First-principles data

An O atom (bonded to 4 In; 2.54 Å from the defect) at interstitial H (charge -1; as a hydroxyl; nearest metals In at 2.5 Å, Ga at 2.6 Å, In at 2.8 Å, In at 2.8 Å and Zn at 2.9 Å) in low-density a-InGaZnO<sub>4</sub> (ρ = 5.53 g/cm³) was studied in r²SCAN (remark: not checked against measurements; a learned potential made the glass; it may ionize in a larger cell; metals trap two of the electrons, and in HSE06 such forms are almost never as stable as charge +1; without the cell's charged background, about 0.2 eV higher per unit of positive charge; with the core hole its sign may differ), where its initial-state O 1s binding-energy shift (relative to its element's mean in the defect-free film) equals -0.06 eV and its initial-state O 1s binding-energy shift (relative to the same atom without the defect) equals 0.10 eV.
gaseous NCl3 (name: nitrogen trichloride) was studied in ωB97M-V//ωB97X-D3(BJ), where its vertical ionization energy equals 10.36 eV.
gaseous GeH2(NMe3)⁺ (doublet, cation of: dihydrido(trimethylamine)germanium) was studied in ωB97X-D3(BJ), where its zero-point energy equals 3.797 eV.
The O atom (of those within 4 Å) whose 1s level changes most at an O vacancy holding one H (charge -1; with two electrons trapped on metals) in amorphous InGaO_x (In/Ga = 1/1) was studied in HSE06 ΔSCF on r²SCAN geometries (remark: not checked against measurements; a learned potential made the glass; some sites may ionize in a larger cell; most sites are probably less stable than at charge +1), where its scatter (1σ) of the core-level O 1s binding-energy shift (over 10 sites) equals 0.29 eV.
H transfer from adsorbed H<sub>2</sub>O to adsorbed acac, giving Hacac* + OH*, on Ir(211) (Hacac: acetylacetone (enol), acac: acetylacetonate) was studied in harmonic transition-state theory on r²SCAN+rVV10//rev-vdW-DF2 (remark: the same calculation in rev-vdW-DF2 missed its lab check on barriers), where its log10 of the forward rate constant in s⁻¹ (200 °C, per site at unit coverages) equals 9.3, its log10 of the forward rate constant in s⁻¹ (300 °C, per site at unit coverages) equals 9.8, its log10 of the forward rate constant in s⁻¹ (400 °C, per site at unit coverages) equals 10.1 and its log10 of the backward rate constant in s⁻¹ (300 °C, per site at unit coverages) equals 10.1.
ZnO (P63mc) with Ti on 6.25% of the Zn sites (2.6×10²¹ cm⁻³) (periodic array of neutral dopants, at the undoped r2SCAN lattice, no spin-orbit coupling) was studied in TASK on r²SCAN geometries (remark: not checked against measurements; dopant states pin the Fermi level, so the carrier count is an estimate), where its magnetic moment per dopant equals 1.15 μB, its magnetic moment on Ti equals 1.08 μB and its magnetic moment on Ti's neighbors equals -0.15 μB.
Within r²SCAN on r²SCAN+rVV10 geometries, a C atom (bonded to 2 H and 2 C) of intact adsorbed EtCOOH on bare W(110) slab (adsorbed at a surface density of 0.88 × 10¹⁴ per cm²) is found to have a Bader charge of C (ground state) of 0.03 e, a Bader charge of C (with the core hole, counting its charge) of -1.07 e and an adsorbate's gain of Bader electrons with the core hole (which overstates the charge transfer) of 0.47.
Within ωB97M-V//PBE0-D3(BJ), the gas-phase reaction Ir(allyl)(C2H4)2 + NH3 → Ir(NH2)(C2H4)2 + propene (remark: not checked against measurements) is found to have a reaction enthalpy at 298 K of 110.6 kJ/mol, a Gibbs energy of reaction at 298 K and 1 bar of 97 kJ/mol, a Gibbs energy of reaction at 500 K and 1 bar of 89 kJ/mol and a Gibbs energy of reaction at 700 K and 1 bar of 81 kJ/mol.
Within transition-state theory on r²SCAN+rVV10 (no better than guessing on published processes), the initial uptake of tetrakis(dimethylamido)hafnium after the inhibitor acetylacetone (enol) (100 Pa; a full layer wherever it stays) on TiN(111) having a complete layer of O at the next N positions with H on one O in three, as against amorphous HfO<sub>2</sub> with 6.7 OH/nm² (precursor gas at 10 Pa) (remark: this method missed its lab check on sticking probabilities; first steps on ideal surfaces, not a film's selectivity; one patch of a glass that a learned potential made; the limits are for a further step that takes 1 s or no time; this approach missed its lab check on selectivity; uptake on HfO2 may be too low; uptake on oxidised TiN is rough) is found to have a lower limit of log10 of the uptake rate on oxidised TiN over that on HfO2 (150 °C) of 14.0, a lower limit of log10 of the uptake rate on oxidised TiN over that on HfO2 (250 °C) of 13.3, a lower limit of log10 of the uptake rate on oxidised TiN over that on HfO2 (350 °C) of 12.8, a upper limit of log10 of the uptake rate on oxidised TiN over that on HfO2 (150 °C) of 20.8, a upper limit of log10 of the uptake rate on oxidised TiN over that on HfO2 (250 °C) of 21.5 and a upper limit of log10 of the uptake rate on oxidised TiN over that on HfO2 (350 °C) of 21.6.
Within rev-vdW-DF2, Cu in place of one Si atom in the top plane of the Ru/Si-terminated CsCl-type RuSi(110) surface (remark: this method missed its lab check on pure metals) is found to have a substitution energy (Cu taken from solid Cu, Si returned to solid Si) of 1.42 eV and a segregation energy (from the like site 4.2 Å deep, negative if this site is favored) of 0.01 eV.
As on N's site in β-Si3N4 (P63/m) (6h N site, charge +2, As relaxed off the site, like an interstitial beside a vacancy, no free-carrier scattering, averaged over directions) was studied in HSE06 (partly with r²SCAN force constants) + T-matrix and Boltzmann transport (remark: the same calculation in r2SCAN missed its lab check on dopants that give free carriers; the defect's scattering is probably a little low; rough, as it's largely extrapolated to long waves; this method makes the pure crystal's conductivity far too high), where its lattice thermal conductivity at 300 K (1e21 defects/cm³) equals 20.6 W/(m K).
*CH<sub>2</sub>C(C)C(C)CHO → *CH<sub>2</sub>C(C)C(C)CO + *H over Ru(0001) was studied in rev-vdW-DF2 (remark: not checked against measurements), where its reaction energy (each species adsorbed separately) equals 0.16 eV.
Zr<sub>3</sub>Al<sub>2</sub> (P4<sub>2</sub>/mnm) (r2SCAN-relaxed structure) was studied in r²SCAN with spin–orbit coupling + Boltzmann transport with a constant mean free path (remark: the same calculation in r2SCAN missed its lab check; so anisotropic that a polycrystal's value can lie far from the mean), where its ordinary weak-field Hall coefficient at 295 K (negative if electron-like) (field along a) equals 1.31 ×10⁻¹⁰ m³/C, its ordinary weak-field Hall coefficient at 295 K (negative if electron-like) (field along c) equals 4.07 ×10⁻¹⁰ m³/C and its ordinary weak-field Hall coefficient at 295 K (negative if electron-like) (averaged over directions) equals 2.23 ×10⁻¹⁰ m³/C.
the aqueous conversion of [Ca(H2O)9]²⁺ (tricapped trigonal prismatic, singlet) to [Ca(H2O)8]²⁺ (square antiprismatic, singlet) (balancing H2O in the liquid state) was studied in LC-ωPBE-D3(BJ)/SMD//B3LYP-D4 with no outer waters (remark: not checked against measurements), where its standard Gibbs energy change at 25 °C equals -23.5 kJ/mol.
Within CCSD(T) with measured sublimation enthalpies and rev-vdW-DF2's formation energy of the solid, the reaction MoO2Cl2(g) + 5/2 Si2H6(g) → MoSi2(s) + SiCl2(g) + 2 SiO(g) + 15/2 H2(g) is found to have a reaction enthalpy at 298 K of -0.59 eV.
Within r²SCAN, the B impurity in the coherent twin boundary (Σ3 [1-10](111) symmetric tilt) of FCC Cu (interstitial dopant, areal concentration 3.01×10¹⁸ m⁻²) (remark: the solute's site lies off the boundary plane) is found to have a shortest B-Cu distance of 1.94 Å, a Bader charge of the B solute of -0.26 e and an expansion normal to the boundary, relative to the clean one of 0.22 Å.